DFT results

Crystal; Symmetry; System; expt.; Method; Remark; Result
Ru2NiCuAl4; Cm, no. 8; Co_Ni, 1/4 substitution; -; HSE06 hybrid DFT; -; average DOS within approximately ±0.4 eV of the Fermi level 0.246 states/eV per atom
Ti5Ru6Sb; Immm, no. 71; neutral Vac_Ru (next to 6 Ru, 1 Sb and 7 Ti), 24-site supercell, all Δμ = 0 relative to the elemental phases; -; GGA-PBEsol; -; formation energy E_f 1.99 eV
α-MoO3; Pnma, no. 62; Fe_Mo, 25% Fe substitution; undoped MoO3 (Pnma): band gap 2.9 eV (crystalline); HISS; doubtful; calculated largest Eg near the Fermi energy 1.371 eV
CaMgB8; Pmn21; -; -; HSEsol; -; calculated VBM–CBM gap 0.31 eV
NbAu4; -; (0001)-oriented film, parent-cubic {111} orientation, thickness of about 12 Å, with replacement of the outermost gold by mercury; -; PBEsol+SOC; -; average DOS within approximately ±0.2 eV of the Fermi level 0.611 states/eV per atom
(11-20) ordered BaS0.25Se0.75 surface; R-3m, no. 166; thickness t = 4.6 Å; -; DFT-LDA; -; IP 4.20 eV
(10-11) Sb3Te2 surface; R-3m, no. 166; thickness t = 10.9 Å; -; GGA-PBEsol; -; average DOS within approximately ±0.2 eV of the Fermi level 0.418 states/eV per atom
Mg2IrCu3; R-3m, no. 166; neutral Mg_Ir, 24-site supercell; -; DFT-LDA; -; average DOS within approximately ±0.4 eV of the Fermi level 0.361 states/eV per atom
Sc2TiO5; Cmcm; (001) surface, 20.0 Å film; -; BLYP; doubtful: it includes the strain energy of another functional's geometry; surface energy 1.07 J/m2
MgZn6Se5Te2; R3m; neutral Te vacancy (next to 4 Zn), 42-atom cell, from the pure elements; -; GGA-PBEsol; -; formation energy E_f 2.66 eV
MoNi4; I4/m; (101) surface, 11.9 Å film; -; r2SCAN meta-GGA; -; WF 4.75 eV
Gd2O3; Ia-3; -; -; optPBE-vdW; -; highest spin moment of any atom 6.765 μB
Ba2LuInSe5; P2_1, no. 4; neutral Vac_In, 36-site supercell, all Δμ = 0 relative to the elemental phases; -; N12; doubtful: it includes the strain energy of another functional's geometry; formation energy E_f 3.08 eV
KSnFI2; P2_1/m, no. 11; free-standing 2D crystal, 1-layer slab; -; r2SCAN+D3(BJ); -; cleaving energy 0.26 J/m2
(110) La2NiSn4 surface; Amm2, no. 38; thickness t = 4.8 Å; -; HSE06 hybrid DFT; -; WF 3.49 eV
CuCo2Sn2; P2/c, no. 13; Pt_Co (11-fold site), 1/12 substitution; -; MACE-MPA-0 (machine-learned potential); -; substitution energy -0.50 eV
Pt2TeSCl4; P1; -; -; r2SCAN+rVV10; -; B0 25 GPa
ordered Sn0.25Ge0.75; R3m, no. 160; -; -; GGA-PBEsol; -; average DOS within approximately ±0.4 eV of the Fermi level 0.092 states/eV per atom
NH4At; P-43m; (110) surface, 12.3 Å film; -; r2SCAN+D3(BJ); -; surface energy 0.21 J/m2
Ti3Mo3Al2; R32; -; -; HSE06 hybrid DFT; -; average DOS within approximately ±0.4 eV of the Fermi level 0.722 states/eV per atom
B4CO4; I-4; -; -; HSE06 hybrid DFT; -; E_form -1.79 eV/atom
wurtzite-derived Zn3MoN4; -; In_Zn (site 2 of 2), 1/12 substitution; -; r2SCAN meta-GGA; -; "calculated largest Eg near the Fermi energy 2.413 eV; calculated highest occupied to lowest unoccupied eigenvalue gap 0.000 eV"
BaNiCu2; R3m, no. 160; -; -; HSE06 hybrid DFT; -; "average DOS within approximately ±0.2 eV of the Fermi level 0.411 states/eV per atom; average Fermi velocity 6.398 10⁵ m/s"
TaSn2S3Se3; P3m1, no. 156; neutral S_Se (site 1 of 3), 36-site supercell; -; r2SCAN+D3(BJ); -; "average outward movement of the atoms coordinating the defect site -0.018 Å; maximum change in position of a host atom 0.023 Å"
ordered ZnS0.5Te0.5; Cm, no. 8; neutral Vac_Zn (site 5 of 6), 36-site supercell, all Δμ = 0 relative to the elemental phases; -; r2SCAN meta-GGA; doubtful: it includes the strain energy of another functional's geometry; formation energy E_f 3.13 eV
(100) MgZr2Sn surface; I4/mmm, no. 139; thickness t = 6.5 Å; -; MS1; doubtful: it includes the strain energy of another functional's geometry; surface energy 1.40 J/m2
monoclinic ZnMoO4; -; Ir_Zn, 1/4 substitution; -; r2SCAN meta-GGA; -; substitution energy 3.37 eV
ordered Cs0.5Na2.5Bi; P3m1, no. 156; -; -; GGA-PBEsol; -; volume 36.3 A^3/atom
Ba2Mg2Sb2O; P6_3/mmc, no. 194; neutral Vac_Mg, 42-site supercell, all Δμ = 0 relative to the elemental phases; -; WC; doubtful: it includes the strain energy of another functional's geometry; formation energy E_f 3.06 eV
(11-20) ordered InP0.5As0.25Sb0.25 surface; P3m1, no. 156; thickness t = 8.6 Å; -; PET-OMat-S+D3(BJ) (machine-learned potential); -; surface energy 0.56 J/m2
Pd3Au4AgSn8; P-3m1, no. 164; neutral Ag_Au (next to 2 Pd and 6 Sn), 48-site supercell; -; SOGGA; -; average DOS within approximately ±0.4 eV of the Fermi level 0.375 states/eV per atom
SrGaSi; I4_1md, no. 109; Y_Sr, 1/10 substitution; -; PET-OMat-S (machine-learned potential); -; substitution energy -0.53 eV